First-principles data

ordered Ta0.8Nb0.2Se2 (#8) by r2SCAN+D3(BJ) → density 8.052 g/cm³, mean distance to the nearest neighbour 2.578 Å, lattice constant a 18.96 Å, lattice constant b 3.450 Å, lattice constant c 10.24 Å, β of the conventional cell 98.42 °
SnCr6P (#200) by r²SCAN → density 7.766 g/cm³, lattice constant a 4.622 Å
In2Se (#42) by r²SCAN → density 5.960 g/cm³, mean distance to the nearest neighbour 2.902 Å, lattice constant a 4.324 Å, lattice constant b 12.04 Å, lattice constant c 6.606 Å, mean distance from the Se site to its 6 nearest neighbours 2.966 Å [experiment: In2Se (phase not stated): density 6.17 g/cm³]
BaRuGa6 (P4/mmm) by r²SCAN → density 6.804 g/cm³, mean distance to the nearest neighbour 2.663 Å, lattice constant a 4.393 Å, lattice constant c 8.306 Å, mean distance from the Ru site to its 8 nearest neighbours 2.570 Å
Pt5Cr (#65) by GGA-PBEsol → density 19.51 g/cm³, mean distance to the nearest neighbour 2.697 Å, lattice constant a 3.855 Å, lattice constant b 11.65 Å, lattice constant c 3.895 Å, mean distance from the Pt site to its 12 nearest neighbours 2.747 Å
In4NSb3 (#121) by r²SCAN → density 6.013 g/cm³, mean distance to the nearest neighbour 2.449 Å, lattice constant a 6.194 Å, lattice constant c 12.07 Å, mean distance from the N site to its 4 nearest neighbours 2.214 Å
Mo3Ru2Nb3 (#71) by r²SCAN → density 9.989 g/cm³, mean distance to the nearest neighbour 2.678 Å, lattice constant a 3.167 Å, lattice constant b 4.505 Å, lattice constant c 17.91 Å, mean distance from the Ru site to its 14 nearest neighbours 2.899 Å
Hg4STe3 (P-43m), -1.5% biaxial strain in the (001) plane by r²SCAN → density 7.705 g/cm³, mean distance to the nearest neighbour 2.698 Å, shortest distance from S to its first shell of neighbours 2.620 Å, longest distance from S to its first shell of neighbours 2.620 Å, strain normal to the (001) plane 2.127 %
NaSbTe2 (#15) by GGA-PBEsol → density 5.389 g/cm³, mean distance to the nearest neighbour 2.938 Å, lattice constant a 8.641 Å, lattice constant b 8.882 Å, lattice constant c 7.674 Å, β of the conventional cell 123.2 ° [experiment: NaSbTe2 (cubic, Fm-3m): density 5.24 g/cm³ (X-ray density, metastable, quenched)]
inverse perovskite InLa3N, +4.5% (001) biaxial strain by r²SCAN → density 6.264 g/cm³, mean distance to the nearest neighbour 2.812 Å, shortest distance from La to its first shell of neighbours 2.508 Å, longest distance from La to its first shell of neighbours 2.685 Å, strain normal to the (001) plane -2.359 % [experiment: unstrained InLa3N (cubic, Pm-3m): density 6.821 g/cm³ (calculated from X-ray lattice parameter)]
ScAl3O6 (#148) by r²SCAN → density 3.810 g/cm³, mean distance to the nearest neighbour 1.871 Å, lattice constant a 8.301 Å, lattice constant c 9.725 Å, mean distance from the Al site to its 6 nearest neighbours 1.976 Å
Zn4Cd2S5Te (#143) by r²SCAN → density 4.711 g/cm³, mean distance to the nearest neighbour 2.398 Å, lattice constant a 6.945 Å, lattice constant c 6.534 Å, mean distance from the Cd site to its first shell of neighbours 2.541 Å